Co$_5$MoW$_2$ in Cmmm was studied in PBE (remark: doubtful: it includes the strain energy of another functional's geometry), where its energy of mixing ΔE$_{mix}$ (reference states: WMo$_3$ and WCo$_3$, both in space group P2/m) equals 3.873 meV atom⁻¹.